1. FeCoGe2 [#4]: DFT (r2SCAN) shear modulus G 84 GPa, Young's modulus (Y) 211 GPa
2. Cu3Mo2O9 [#2]: DFT (r2SCAN) shear modulus G 25.3 GPa, Young's modulus (Y) 65 GPa
3. NdTh [R-3m]: DFT (r2SCAN) shear modulus G 25 GPa, Young's modulus (Y) 64 GPa
4. Hg3Ga2S6 [#146]: r²SCAN+rVV10 shear modulus G 16 GPa, Young's modulus (Y) 42 GPa
5. Sc4SiS3 [#139]: DFT (r2SCAN) shear modulus G 67 GPa, Young's modulus (Y) 163 GPa
6. CaCr4C4 [#87]: DFT (r2SCAN) shear modulus G 99 GPa, Young's modulus (Y) 253 GPa
7. Zr5CdPb3 [#193]: DFT (r2SCAN) shear modulus G 56 GPa, Young's modulus (Y) 143 GPa
8. AcVO4 [I41/a]: DFT (r2SCAN) shear modulus G 42 GPa, Young's modulus (Y) 113 GPa
9. Cu3SbSe4 [I-42m]: DFT (r2SCAN) shear modulus G 24 GPa, Young's modulus (Y) 63 GPa; vs observed: shear modulus = 19 GPa (298 K), Young's modulus = 53 GPa (298 K)
10. ErTiP [P4/nmm]: DFT (r2SCAN) shear modulus G 72.9 GPa, Young's modulus (Y) 181 GPa
11. ZrOTe [#129]: r²SCAN+rVV10 shear modulus G 38 GPa, Young's modulus (Y) 92 GPa
12. Ti3MoB4 [#38]: DFT (r2SCAN) shear modulus G 204 GPa, Young's modulus (Y) 479 GPa